HSE gives Hf0.5Zr0.5O2 in the polar orthorhombic Pca2_1 structure with La replacing 6.25% and Sc replacing 6.25% of the cations, charge-balanced by vacancies on 3.12% of the O sites (stress-free, one quasi-random Hf14Zr14La2Sc2O62 cell, single domain, axis 1 the long one and 3 along the polarization as counted from fluorite) (remark: not checked against measurements; the polar phase is strongly distorted) a C11 of 295 GPa, a C22 of 391 GPa, a C33 of 390 GPa, a C23 of 130 GPa, a C13 of 99 GPa and a C12 of 119 GPa.
GGA-PBEsol predicts that Pca2₁ ZrO2 with 3.12% Sr on cation sites, compensated by vacancies on 1.56% of O sites ((001) film at -3% biaxial strain, one quasi-random Zr31SrO63 cell, single domain, axis 1 the long one and 3 along the polarization as counted from fluorite) (remark: not checked against measurements) has a C11 of 426 GPa, a C22 of 343 GPa, a C33 of 385 GPa, a C23 of 144 GPa, a C13 of 141 GPa and a C12 of 201 GPa.
GGA-PBEsol gives wurtzite-type GaN containing Hf at 6.25% of cation sites and charge-balancing cation vacancies at 2.08% of cation sites (stress-free, one quasi-random Ga44Hf3N48 cell, single domain) (remark: not checked against measurements) a C11 of 312 GPa, a C12 of 126 GPa, a C13 of 95 GPa, a C33 of 331 GPa and a C44 of 82 GPa.
LDA predicts that wurtzite-type GaN containing Ge at 6.25% of cation sites and charge-balancing cation vacancies at 2.08% of cation sites (stress-free, one quasi-random Ga44Ge3N48 cell, single domain) (remark: not checked against measurements) has a C11 of 350 GPa, a C12 of 131 GPa, a C13 of 96 GPa, a C33 of 390 GPa and a C44 of 93 GPa.
LDA predicts that polar Pca2₁ ZrO2 with cation-site fractions of 6.25% Ga and 6.25% Ta (stress-free, one quasi-random Zr28Ga2Ta2O64 cell, single domain, axis 1 the long one and 3 along the polarization as counted from fluorite) (remark: not checked against measurements) has a C11 of 366 GPa, a C22 of 379 GPa, a C33 of 377 GPa, a C23 of 130 GPa, a C13 of 115 GPa and a C12 of 146 GPa.
r2SCAN+rVV10 predicts that Sn-doped polar orthorhombic HfO2 (Pca2₁) with Sn on 12.5% of cation sites (stress-free, one quasi-random Hf28Sn4O64 cell, single domain, axis 1 the long one and 3 along the polarization as counted from fluorite) (remark: not checked against measurements) has a C11 of 335 GPa, a C22 of 405 GPa, a C33 of 390 GPa, a C23 of 124 GPa, a C13 of 81 GPa and a C12 of 131 GPa.
HSE gives Pca2₁ HfO2 with 18.8% Lu on cation sites, compensated by vacancies on 4.69% of O sites (stress-free, one quasi-random Hf26Lu6O61 cell, single domain, axis 1 the long one and 3 along the polarization as counted from fluorite) (remark: not checked against measurements; the polar phase is strongly distorted; a more distorted form of the stress-free polar phase is lower) a C11 of 327 GPa, a C22 of 411 GPa, a C33 of 400 GPa, a C23 of 130 GPa, a C13 of 96 GPa and a C12 of 126 GPa.
LDA predicts that wurtzite ZnO with 4.17% of the anions replaced by S (stress-free, Zn48O46S2 cell, single domain) (remark: not checked against measurements) has a C11 of 215 GPa, a C12 of 133 GPa, a C13 of 119 GPa, a C33 of 234 GPa and a C44 of 37 GPa.
LDA predicts that wz-AlN:Zn,Si with 8.33% Zn and 8.33% Si as percentages of all cation sites ((0001) film at +3% biaxial strain, one quasi-random Al40Zn4Si4N48 cell, single domain) (remark: not checked against measurements) has a C11 of 334 GPa, a C12 of 101 GPa, a C13 of 110 GPa, a C33 of 279 GPa and a C44 of 119 GPa.
GGA-PBEsol predicts that wurtzite AlN with In on 8.33% of the cation sites and Lu on 8.33% of the cation sites (stress-free, one quasi-random Al40In4Lu4N48 cell, single domain) (remark: not checked against measurements) has a C11 of 326 GPa, a C12 of 134 GPa, a C13 of 111 GPa, a C33 of 305 GPa and a C44 of 94 GPa.
r2SCAN+rVV10 gives wurtzite GaN doped with 16.7% Lu on the cation sites ((0001) film at 0% biaxial strain, one quasi-random Ga40Lu8N48 cell, single domain) (remark: not checked against measurements) a C11 of 303 GPa, a C12 of 136 GPa, a C13 of 116 GPa, a C33 of 296 GPa and a C44 of 81 GPa.
r2SCAN+rVV10 predicts that wurtzite Al0.75Sc0.25N with Ga on 33.3% of the cation sites (stress-free, one quasi-random Al20Ga16Sc12N48 cell, single domain) (remark: not checked against measurements) has a C11 of 318 GPa, a C12 of 145 GPa, a C13 of 125 GPa, a C33 of 265 GPa and a C44 of 93 GPa.
GGA-PBEsol gives wurtzite Al0.67Sc0.33N with B on 16.7% of the cation sites ((0001) film at +3% biaxial strain, one quasi-random Al24Sc16B8N48 cell, single domain) (remark: not checked against measurements) a C11 of 230 GPa, a C12 of 118 GPa, a C13 of 116 GPa, a C33 of 149 GPa and a C44 of 106 GPa.
r2SCAN+rVV10 predicts that wz-AlN:Li,Si with 4.17% Li and 8.33% Si as percentages of all cation sites (stress-free, one quasi-random Al42Si4Li2N48 cell, single domain) (remark: not checked against measurements) has a C11 of 394 GPa, a C12 of 133 GPa, a C13 of 104 GPa, a C33 of 375 GPa and a C44 of 121 GPa.
r2SCAN+rVV10 predicts that wz-AlN:Mg,Ge with 25% Mg and 25% Ge as percentages of all cation sites (stress-free, one quasi-random Al24Mg12Ge12N48 cell, single domain) (remark: not checked against measurements) has a C11 of 336 GPa, a C12 of 124 GPa, a C13 of 98 GPa, a C33 of 327 GPa and a C44 of 100 GPa.
LDA predicts that wurtzite AlN doped with 8.33% In on the cation sites (stress-free, one quasi-random Al44In4N48 cell, single domain) (remark: not checked against measurements) has a C11 of 376 GPa, a C12 of 140 GPa, a C13 of 111 GPa, a C33 of 362 GPa and a C44 of 107 GPa.
LDA gives Pca2₁ HfO2 with 3.12% Ca on cation sites, compensated by vacancies on 1.56% of O sites ((111) film at 0% biaxial strain, one quasi-random Hf31CaO63 cell, single domain, axis 1 the long one and 3 along the polarization as counted from fluorite) (remark: not checked against measurements) a C11 of 412 GPa, a C22 of 402 GPa, a C33 of 394 GPa, a C23 of 137 GPa, a C13 of 135 GPa and a C12 of 167 GPa.
r2SCAN+rVV10 gives wz-Al0.67Sc0.33N:Ca,Si with 4.17% Ca and 4.17% Si as percentages of all cation sites (stress-free, one quasi-random Al28Sc16Si2Ca2N48 cell, single domain) (remark: not checked against measurements) a C11 of 290 GPa, a C12 of 144 GPa, a C13 of 132 GPa, a C33 of 207 GPa and a C44 of 94 GPa.
r2SCAN+rVV10 predicts that Pca2₁ HfO2 with 6.25% Ca on cation sites, compensated by vacancies on 3.12% of O sites ((111) film at -2% biaxial strain, one quasi-random Hf30Ca2O62 cell, single domain, axis 1 the long one and 3 along the polarization as counted from fluorite) (remark: not checked against measurements) has a C11 of 414 GPa, a C22 of 388 GPa, a C33 of 386 GPa, a C23 of 134 GPa, a C13 of 139 GPa and a C12 of 173 GPa.
r²SCAN gives polar orthorhombic (Pca21) ZrO2 with Ge on 3.12% of the cation sites and uncompensated vacancies on 1.56% of the O sites (stress-free, one quasi-random Zr31GeO63 cell, single domain, axis 1 the long one and 3 along the polarization as counted from fluorite) (remark: not checked against measurements) a C11 of 335 GPa, a C22 of 358 GPa, a C33 of 352 GPa, a C23 of 114 GPa, a C13 of 92 GPa and a C12 of 124 GPa.
LDA gives wurtzite ZnO doped with 75% Mg on the cation sites (stress-free, one quasi-random Mg36Zn12O48 cell, single domain) (remark: not checked against measurements) a C11 of 207 GPa, a C12 of 117 GPa, a C13 of 107 GPa, a C33 of 154 GPa and a C44 of 52 GPa.
GGA-PBEsol gives Pca2₁ Hf0.5Zr0.5O2 with 3.12% Sr on cation sites, compensated by vacancies on 1.56% of O sites ((001) film at -1% biaxial strain, one quasi-random Zr16Hf15SrO63 cell, single domain, axis 1 the long one and 3 along the polarization as counted from fluorite) (remark: not checked against measurements) a C11 of 393 GPa, a C22 of 367 GPa, a C33 of 375 GPa, a C23 of 130 GPa, a C13 of 127 GPa and a C12 of 166 GPa.
r²SCAN gives wurtzite Al0.67Sc0.33N with Zn on 4.17% of the cation sites and Ti on 4.17% of the cation sites (stress-free, one quasi-random Al28Sc16Ti2Zn2N48 cell, single domain) (remark: not checked against measurements) a C11 of 300 GPa, a C12 of 147 GPa, a C13 of 132 GPa, a C33 of 199 GPa and a C44 of 97 GPa.
GGA-PBEsol predicts that Pca2₁ ZrO2 with 6.25% La on cation sites, compensated by vacancies on 1.56% of O sites ((111) film at -1% biaxial strain, one quasi-random Zr30La2O63 cell, single domain, axis 1 the long one and 3 along the polarization as counted from fluorite) (remark: not checked against measurements) has a C11 of 352 GPa, a C22 of 348 GPa, a C33 of 347 GPa, a C23 of 124 GPa, a C13 of 119 GPa and a C12 of 145 GPa.